Calculated properties

r2SCAN meta-GGA gives the H-O interstitial pair in Mo (Im3̄m) (108-site supercell, 3.17 Å apart, sharing 1 host neighbour, H beside 4 Mo, O beside 5 Mo) (remark: not checked against measurements) a binding energy (positive if they attract) of 0.067 eV.

PBEsol on rescaled r2SCAN geometries gives the Mn-S complex formed by replacing two Cu atoms with one Mn and one S in Cu (Fm3̄m) (108-site supercell, 3.60 Å apart, on lattice sites 3.57 Å apart, sharing 4 host neighbours) (remark: the same calculation in r2SCAN missed its lab check on indium's pairs in Cu and Ag) a binding energy (positive if they attract) of -0.041 eV.